Simulation summary

Task: estimate the r²SCAN result for tetragonal SrCoMnN₂ (P4₂/mmc).
Answer: volume 13 Å³ per atom

Q: What does r2SCAN+rVV10 give for orthorhombic Bi₂CuAlS₅ (Cmc2₁)?
A: The volume is 22 Å³ per atom.